DFT results

formula	symmetry	method	remark	enthalpy of formation [eV/atom]
VHfCN	R3m	PBEsol	-	-1.1
CoRu2PdGe4	Pm	rMS-RPBEl	doubtful: it includes the strain energy of another functional's geometry	-0.4
HgBe4Se2Te3	R3m	SOGGA	doubtful: it includes the strain energy of another functional's geometry	-0.3
Co2Mn	I4/mcm	PBEsol	-	0.3
Cd2PbS3	P-3m1	SCAN	doubtful: it includes the strain energy of another functional's geometry	-0.6
CsCuGeF6	P312	PBEsol	-	-2.3
Pb2ZrSnO6	P4/mmm	PBEsol	-	-2.0
HfCo2P2	P-3m1	r2SCAN	-	-0.9